DFT results

At the DFT (PBEsol) level, Zn substituting for Sn in YRh2Sn in P4/mmm (1 in 8) shows an energy of substitution of 0.13 eV.
At the DFT (PBEsol) level, Ag substituting for Ir in Mg3Y3Ir2Al in P31m (1 in 6) shows a density of states within about 0.4 eV of the Fermi energy of 0.660 states/eV per atom.
According to DFT (PBEsol), neutral V_P in tetragonal CaMnNiP2 in No. 119 (25-atom supercell) has a mean radial displacement of the defect's first coordination shell (positive outward) of -0.032 Å and a maximum host-atom displacement of 0.154 Å.
According to TM, Hf_Ti (site 2 of 2) in monoclinic C2NTi3 in No. 12 (1 in every 15 substituted) (remark: doubtful: it includes the strain energy of another functional's geometry) has an energy of substitution of 0.10 eV.
At the rMS-RPBEl level, a CsCl-type AlGd(110) slab (5.1 Å thin film) shows a vacuum work function of 2.82 eV.
At the hybrid DFT (HSE06) level, a rhombohedral S2Sc3(0001) slab in No. 167 (11.7 Å thin film) shows a theoretical band-gap energy of 0.00 eV.
At the DFT (r2SCAN) level, a (001) surface slab of platinum pernitride (around 12 angstroms thick, outermost nitrogen swapped out for arsenic) (remark: doubtful: the gap is so narrow that the bands may be crossed or inverted) shows a theoretical lowest direct band-gap energy E_dir of 0.206 eV.
At the DFT (r2SCAN) level, Ge_In in hexagonal AuHfIn in No. 187 (1 in every 12 substituted) (remark: doubtful) shows a density of states within about 0.4 eV of the Fermi energy of 0.414 states/eV per atom.
According to DFT (r2SCAN), monoclinic Au2Cs3KP2 in No. 6 has an average volume per atom of 33.7 Å^3/atom.
According to DFT (PBEsol), trigonal BaCaLi2P2 in No. 164 has an effective mass of electrons of 0.45 m₀.
According to hybrid DFT (HSE06), hexagonal CoCu2 in No. 187 has a density of states within about 0.2 eV of the Fermi energy of 0.277 states/eV per atom, a spin polarization around the Fermi energy of -14.84 % and a largest on-site spin moment of 2.086 Bohr magnetons.
At the hybrid DFT (HSE06) level, Ca_K (9-fold site) in trigonal Br3InK in No. 147 (1 in every 8 substituted) shows an energy of substitution of -0.03 eV.
At the DFT (PBEsol) level, the (101) surface of Ti5RhSb2 in I4/mcm (11.5 Å film) shows a specific surface energy of 1.74 J/m^2.
According to hybrid DFT (HSE06), triclinic Ag3Cl16I2K3Os3 in No. 1 (pair arrangement: intermediate) (remark: doubtful: it includes the strain energy of another functional's geometry) has a pair interaction energy E_int (negative values indicate attraction) of -0.072 eV.
At the DFT (r2SCAN) level, Pb substituting for Sn in Sr5Pd2Sn in Fmmm (1 in 4) shows an a-axis lattice constant of 11.79 Å, a unit cell dimension b of 11.79 Å, a unit cell dimension c of 15.43 Å, a mean distance between the dopant and its 10 nearest neighbours of 3.626 Å and a relative change in mean atomic volume of 0.285 %.
According to DFT (r2SCAN), monoclinic C5Ta6 in No. 12 has a density of states within about 0.4 eV of the Fermi energy of 0.304 states/eV per atom.
According to PET-OMat-S (machine-learned potential), rhombohedral AgCo2Cu4 in No. 160 has an elastic stiffness coefficient c44 of 37.52 GPa and a polycrystalline Poisson's ratio ν (Hill average) of 0.348.
According to DFT (r2SCAN), Hg4Zn6SeSTe8 in Cm has a density ρ of 6.506 g/cm3, a mean nearest-neighbour distance of 2.606 Å, an a-axis lattice constant of 35.81 Å, a unit cell dimension b of 4.385 Å, a unit cell dimension c of 7.582 Å and a lattice angle β of the conventional cell of 94.12 deg.
At the SevenNet-l3i5 (machine-learned potential) level, tetragonal CoGaGe in No. 129 shows an average volume per atom of 14.6 Å^3/atom.
According to DFT (PBEsol), rhombohedral Ag2BaIn4Pd in No. 166 has a modulus of rigidity (Hill average) of 19.76 GPa, a VRH Young's modulus of 53.15 GPa, an elastic stiffness coefficient c11 of 108.4 GPa, an elastic stiffness coefficient c12 of 54.21 GPa, an elastic stiffness coefficient c13 of 35.05 GPa and an elastic stiffness coefficient c33 of 69.07 GPa.
At the DFT (r2SCAN) level, a (101) surface slab of CuIrRu (~10 Å thick) shows a theoretical band-gap energy of 0.00 eV.
According to hybrid DFT (HSE06), Al_Cd in tetragonal CdHg2SeTe2 in No. 119 (1 in every 5 substituted) has a theoretical largest energy gap near the Fermi level of 0.306 eV and a theoretical electronic gap between occupied and empty levels of 0.000 eV.
At the DFT (PBEsol) level, a (11-20) film of ScCu4P2 (about 8 Å thick (on the ordered crystal's own axes)) shows a density of states within about 0.2 eV of the Fermi energy of 0.254 states/eV per atom.
At the HISS level, the (010) surface of Ag4Al3 in Cm (4.4 Å film) shows a vacuum work function of 4.46 eV.